First-principles data

## a shorted capacitor of wurtzite AlN (0001) between Ru(0001) electrodes, 8 cation planes thick, hcp Ru strained to fit the film, abrupt single-domain model, planes counted from the interface that the polarization points away from
r²SCAN+rVV10 results
remark: not checked against measurements
layer-resolved density of states at EF for cation layer 1: 0.0063 per eV per cation
layer-resolved density of states at EF for cation layer 2: 0.00060 per eV per cation
layer-resolved density of states at EF for cation layer 3: 6e-05 per eV per cation
layer-resolved density of states at EF for cation layer 4: 1.2e-05 per eV per cation
layer-resolved density of states at EF for cation layer 5: 2.5e-05 per eV per cation
layer-resolved density of states at EF for cation layer 6: 0.00036 per eV per cation

## polar Pca2₁ phase of Hf0.5Zr0.5O2 with 6.25 cat.% La and 6.25 cat.% P, at zero stress, single quasirandom Hf14Zr14La2P2O64 supercell without domain walls, tensor axes: 1 long axis, 3 along P (P = 0 in fluorite)
LDA results
remark: not checked against measurements; the polar phase is strongly distorted; a more distorted form of the stress-free polar phase is lower
second-order elastic constant C11: 270 GPa
second-order elastic constant C22: 304 GPa
second-order elastic constant C33: 374 GPa
second-order elastic constant C23: 118 GPa
second-order elastic constant C13: 117 GPa
second-order elastic constant C12: 124 GPa

## the reaction HCO* → CH* + O* on Ir(111)
RPBE//rev-vdW-DF2 results
remark: not checked against measurements
energy change of the surface reaction, each species adsorbed on its own: -0.12 eV

## amorphous SiO2 with 4.1 OH/nm², reaction O-H* + HfCp(NMe2)3 → O-Hf(C5H5)(NMe2)2* + HNMe2 (HfCp(NMe2)3 = (cyclopentadienyl)tris(dimethylamido)hafnium) at a full inhibitor layer of 2,2,6,6-tetramethyl-3,5-heptanedione (enol) (bound by Hthd + OH* → C11H19O2* + H2O; 1.4 per nm²), less one molecule per cell,, A = 1.45 nm², P = 10 Pa
transition-state theory on r²SCAN+rVV10 results
remark: not checked against measurements; from a constrained structure, not a true saddle; one patch of a glass that a learned potential made; the slab has a lower form; with estimated vibrations
log10 of net reaction events per site per second at 150 °C, disregarding competing reactions: 4.1
log10 of net reaction events per site per second at 250 °C, disregarding competing reactions: 3.5
log10 of net reaction events per site per second at 350 °C, disregarding competing reactions: 2.3